Simulation summary

According to HSE06, the AuGa(10-10) surface [P63/mmc] (10.0-Å-thick slab) (remark: doubtful: it includes the strain energy of another functional's geometry) has a surface energy σ of 0.77 J m-2.

At the r²SCAN level, the Cs2RuCl6(110) surface [Fm-3m] (10.7-Å-thick slab) (remark: doubtful: the reference from which the result counts may be unsound) shows a surface energy σ of 0.09 J m-2.

According to HISS, the SrAuP(001) surface [P213] (13.1-Å-thick slab) (remark: doubtful: it includes the strain energy of another functional's geometry) has a surface energy σ of 0.81 J m-2.

According to LDA, the Ni8InSn2(001) surface [Immm] (16.4-Å-thick slab) (remark: doubtful: it includes the strain energy of another functional's geometry) has a surface energy σ of 2.20 J m-2.

At the PBEsol level, the LaIrZn(11-20) surface [P-6m2] (4.3-Å-thick slab) shows a surface energy σ of 0.97 J m-2.

At the r²SCAN level, the Ir2AuSi2(101) surface [I4/mmm] (10.4-Å-thick slab) shows a surface energy σ of 2.07 J m-2.

At the r²SCAN level, the Sc3Zr(0001) surface [P63/mmc] (7.6-Å-thick slab) shows a surface energy σ of 1.44 J m-2.

According to r²SCAN, the Ba2CuZn(10-10) surface [P63/mmc] (3.9-Å-thick slab) has a surface energy σ of 0.62 J m-2.

According to r²SCAN, the HfSeTe(110) surface [F-43m] (11.0-Å-thick slab) has a surface energy σ of 0.41 J m-2.

At the N12 level, the PbCd2ZnSe4(010) surface [Cm] (4.2-Å-thick slab) (remark: doubtful: it includes the strain energy of another functional's geometry) shows a surface energy σ of 0.10 J m-2.

According to r²SCAN, the NaMgCuF6(11-20) surface [P312] (7.7-Å-thick slab) (remark: doubtful: the run may have ended in a false, metastable or unconverged electronic or spin state) has a surface energy σ of 0.83 J m-2.

At the r2SCAN+D3(BJ)-ATM level, the (010) surface of MgCd2STe2 [Cm] (11.0 Å film) shows a surface energy σ of 0.42 J m-2.

According to MS1, the (010) surface of Ag2Cr2SiS6 [C2/m] (15.4 Å film) (remark: not the ground state; doubtful: it includes the strain energy of another functional's geometry) has a surface energy σ of 0.68 J m-2.

At the HSE06 level, the (001) surface of Ta2MoO6 [P42/mnm] (17.0 Å film) (remark: doubtful: the cell isn't fully relaxed) shows a surface energy σ of 2.68 J m-2.

According to MACE-MPA-0 (machine-learned potential), the NaCuC2(110) surface [P4/mmm] (15.8-Å-thick slab) has a surface energy σ of 0.37 J m-2.

According to HSE06, the Zr2Ta3Ir(10-10) surface [P63/mmc] (4.8-Å-thick slab) (remark: doubtful: it includes the strain energy of another functional's geometry) has a surface energy σ of 2.56 J m-2.